r²SCAN run on AlPt₁₂Mn₃ in P4/mmm, #123 finished: formation energy = -0.6 eV/atom
r²SCAN run on In₈Au₃La₃ in C2/m, #12 finished: formation energy = -0.6 eV/atom
r²SCAN run on TaHfSc₂C₄ in P2/m, #10 finished: formation energy = -0.8 eV/atom
r²SCAN run on Pt₈PdRh₄ in C2/m, #12 finished: formation energy = 0.0 eV/atom
r²SCAN run on ZrP2 in I4/mcm finished: formation energy = -1.1 eV/atom
r²SCAN run on GaCu₃Ni in Cmcm, #63 finished: formation energy = -0.1 eV/atom
r²SCAN+rVV10 run on C15H10ClNO4S in P-1 finished: formation energy = -0.2 eV/atom
r²SCAN+rVV10 run on CrRbGeSe₃ in P2₁/m, #11 finished: formation energy = -0.9 eV/atom
r²SCAN run on Ga₄In₄Mg in I4/mmm, #139 finished: formation energy = 0.1 eV/atom
r²SCAN+rVV10 run on Am₂CuCsSe₄ in Cmcm, #63 finished: formation energy = -1.5 eV/atom
r²SCAN+U run on CoSrF₄ in P2₁, #4 finished: formation energy = -3.3 eV/atom
r²SCAN run on GaNbNi₂ in P6₃/mmc, #194 finished: formation energy = -0.4 eV/atom
r²SCAN+rVV10 run on C₇H₁₁ClN₂O₂S in P1̄, #2 finished: formation energy = -0.3 eV/atom
r²SCAN run on Np₄Sc₄O₁₁ in Pm, #6 finished: formation energy = -3.5 eV/atom
r²SCAN+rVV10 run on In₃Pb₂SbS₈ in R3m, #160 finished: formation energy = -0.6 eV/atom
r²SCAN+rVV10 run on C13H18BrNO2S in P-1 finished: formation energy = -0.2 eV/atom
r²SCAN run on Cu₂Ni₂Ca₃As₄ in P3̄m1, #164 finished: formation energy = -0.8 eV/atom
r²SCAN run on MoV in Imma, #74 finished: formation energy = -0.1 eV/atom
r²SCAN+rVV10 run on Ba2MgZrS5 in Cmc21 finished: formation energy = -2.1 eV/atom
r²SCAN run on SrBa₂TeO₆ in Fm3̄m, #225 finished: formation energy = -2.6 eV/atom
r²SCAN run on Sr2Ca in I4/mmm finished: formation energy = 0.0 eV/atom
r²SCAN run on Al₃Ru₂NiU₃ in P6̄2m, #189 finished: formation energy = -0.5 eV/atom
r²SCAN run on ZnMgBa₄ in P4/mmm, #123 finished: formation energy = -0.1 eV/atom
r²SCAN run on Ni₁₂YB₆ in Cmc2₁, #36 finished: formation energy = -0.4 eV/atom